{"compound": "adsorbed C atom on C-precovered Mo(321), precoverage 9.0 × 10¹⁴ cm⁻²", "system": "1.11 nm² cell", "method": "rev-vdW-DF2", "remark": "the surface itself rearranges; the layer rearranges into a higher form than its reference, and a lower one may exist; the search may have missed a lower arrangement of the layer; may include a further rebuilding of the surface", "q_Bader(ads) [e]": -1.32, "ΔΦ_ads [eV]": 0.11, "highest unscaled harmonic adsorbate frequency ω_max [cm-1]": 724}
{"compound": "cyclo[C(C(CH3)2)CHCHC(CH3)CHCH] adsorbate on the (10-11) surface of ruthenium", "method": "rev-vdW-DF2", "q_Bader(ads) [e]": -0.51, "ΔWF on adsorption, 1.59 nm² per adsorbate [eV]": -0.85, "highest unscaled harmonic adsorbate frequency ω_max [cm-1]": 3055}
{"compound": "CF3COOH adsorbed on monolayer MoS2 (freestanding)", "system": "coverage 0.72 per nm², intact", "method": "r²SCAN+rVV10", "total Bader charge summed over the adsorbate atoms, net of nuclear charge [e]": -0.03, "change in vacuum level on adsorption [eV]": 0.12}
{"compound": "cyclo-CCCH2CH2CCCH2CH adsorbed on Ir(111)", "method": "rev-vdW-DF2", "q_Bader(ads) [e]": -0.56, "ΔWF on adsorption, 1.03 nm² per adsorbate [eV]": -1.23, "highest unscaled harmonic adsorbate frequency ω_max [cm-1]": 2996}